DFT results

Calculations on a vacuum-separated ZrO$_{2}$ (101) slab containing 6 cation planes and constructed from the tetragonal structure (space group P42/nmc) (Miller indices for a 3.6 × 3.6 × 5.2 Å cell, 1×2 supercell, unpassivated, 2 La_Zr + 1 V_O per 91 Å² cell, dopants in the subsurface cation layer) with PBEsol on r2SCAN+rVV10 geometries (remark: not checked against measurements) yield a dopant solution energy (source: hexagonal La$_{2}$O$_{3}$, sink: monoclinic ZrO$_{2}$) of -0.457 eV per La and a dopant-induced shift in the vacuum-level step ΔE$_{vac}$ (dopant side minus far side) of -0.78 eV.
Calculations on a free-standing (001) film of 6 cation layers cut from polar orthorhombic (Pca21) Hf0.5Zr0.5O2 (polar axis c, Hf and Zr in alternate planes, 1×2 cell, with 2 × (OH⁻ added on the positive face and H⁺ added on the negative face), doped with 1 La for Hf and 1 F for O per 53 Å² cell, dopants in the outermost cation layer at the polarization's positive face) with LDA on r2SCAN+rVV10 geometries (remark: not checked against measurements) yield an E$_{sol}$, La from hexagonal La$_{2}$O$_{3}$ and HF, monoclinic HfO$_{2}$ and H$_{2}$O given off of -2.323 eV per La.